DFT results

## zirconium titanium oxide ZrTi3O8 (Pm, no. 6)
r2SCAN meta-GGA results
average bond length from Ti to its 6 closest atoms: 1.980 Å
average bond length from Zr to its 6 closest atoms: 2.088 Å